Simulation summary

A Ru(C) center in zinc-blende SiC (neutral point defects, number density 1·10²⁰ cm⁻³) was studied in PBEsol (partly with r2SCAN force constants) + T-matrix and Boltzmann transport (remark: the same calculation in r2SCAN missed its lab check; from a small supercell, whose images affect the defect strongly), where its mean phonon-defect scattering rate from the force-constant change alone (2 THz) equals 0.22 ns⁻¹, its mean phonon-defect scattering rate from the force-constant change alone (3 THz) equals 1.3 ns⁻¹, its mean phonon-defect scattering rate from the force-constant change alone (4 THz) equals 6.5 ns⁻¹, its mean phonon-defect scattering rate from the force-constant change alone (6 THz) equals 73 ns⁻¹, its mean phonon-defect scattering rate from the force-constant change alone (8 THz) equals 150 ns⁻¹ and its mean phonon-defect scattering rate from the force-constant change alone (12 THz) equals 100 ns⁻¹.